DFT results

- clean AlN(10-10), F atom (bonded to Al of the surface) of reacted F2 (split into 2 × F (on Al)), at a coverage of 1.08/nm²: r2SCAN+rVV10 (remark: other products may be lower) F(adsorbate)-Al(surface) bond distance 1.67 Å, Δz above the uppermost heavy atom of the adsorbate-free surface 1.6 Å